First-principles data

* monoclinic CH7N7O4 [Pc]: DFT (LDA) (remark: doubtful) harmonic mean of the directional hole effective masses 4.581 m0
* hexagonal Mo3VS8 [P-6m2]: rev-vdW-DF2+SOC N(E) within ~0.4 eV of E_F 0.179 states/eV per atom, maximum local spin moment 0.643 μ_B, maximum magnitude of the site-projected orbital moment 0.001 μ_B
* cubic Cr4GaTe4Se4 [F-43m], in the Mo4GaTe4Se4 lattice: DFT (LDA) (remark: doubtful: the smearing may have much effect on the result) total magnetic moment per atom 0.06 μ_B/atom
* triclinic C6H6In2F2O4 [P-1], under 2 GPa pressure: DD-RSH-CAM calculated E_g (direct) 5.794 eV